Simulation summary

tetragonal AlAs2Ga2P (I-4m2), -0.8% biaxial strain in the (001) plane; PBEsol; lowest ω_opt(Γ) (< 0 if imaginary) 75.53 cm-1; lattice thermal conductivity (κxx + κyy + κzz)/3 at 300 K 36.21 W m⁻¹ K⁻¹; phonon thermal conductivity κph in the plane normal to c at 300 K 39.74 W m⁻¹ K⁻¹; average lattice thermal conductivity of the isotopically pure crystal at 300 K 37.02 W m⁻¹ K⁻¹
monoclinic barium molybdenum oxide (Ba3MoO6) (C2/m), +1% biaxial strain in the (010) plane; PBEsol; lowest ω_opt(Γ) (< 0 if imaginary) 68.46 cm-1; average ε∞ 4.930; n∞ (orientational average) 2.220
cubic intermetallic HfOsCoGa (F-43m), on the lattice of HfFeCoGa; PET-OMat-S (machine-learned potential); lowest ω_opt(Γ) (< 0 if imaginary) 203.3 cm-1
Ag2ZnPbS2Te2 (Fmm2); r2SCAN; lowest ω_opt(Γ) (< 0 if imaginary) 33.52 cm-1
orthorhombic intermetallic Pt2Pd2Cd (Immm); PBEsol; lowest ω_opt(Γ) (< 0 if imaginary) 66.99 cm-1
Al2PAsO8 (Cmmm); LDA; lowest ω_opt(Γ) (< 0 if imaginary) 182.4 cm-1
hexagonal Al4C4Si (P63mc); r2SCAN; lowest ω_opt(Γ) (< 0 if imaginary) 84.77 cm-1; average ε∞ 7.131; n∞ (orientational average) 2.670; Δn (ne − no) 0.176
Cs2PbBr4 (C2/m), -2% biaxial strain in the (010) plane; r2SCAN; lowest ω_opt(Γ) (< 0 if imaginary) 31.84 cm-1; average ε∞ 3.410; n∞ (orientational average) 1.847
CdAl4P4Te (R3m), -1% uniaxial strain along [11-20]; SevenNet-0 (machine-learned potential); lowest ω_opt(Γ) (< 0 if imaginary) 29.01 cm-1
trigonal CGe5Si2 (P3m1), +1.5% uniaxial strain along [11-20]; PBEsol; lowest ω_opt(Γ) (< 0 if imaginary) 57.19 cm-1
monoclinic ordered Ta0.75Nb0.25Al (Pm); MACE-MPA-0 (machine-learned potential); lowest ω_opt(Γ) (< 0 if imaginary) 78.96 cm-1
trigonal hafnium carbide (Hf2C) (P-3m1), on the lattice of Ta2C; PBEsol; lowest ω_opt(Γ) (< 0 if imaginary) 156.3 cm-1
InAl4As2Sb3 (Cm), -1% uniaxial strain along [010]; HSE06; lowest ω_opt(Γ) (< 0 if imaginary) 45.97 cm-1
orthorhombic CuO2SSi (Pmc21), at 2 GPa; rVV10; lowest ω_opt(Γ) (< 0 if imaginary) 66.10 cm-1
tetragonal calcium cadmium germanide (CaCdGe) (P4/nmm); HSEsol; lowest ω_opt(Γ) (< 0 if imaginary) 83.59 cm-1
Y2ScInN4 (Pmmm); HSE06; lowest ω_opt(Γ) (< 0 if imaginary) 68.88 cm-1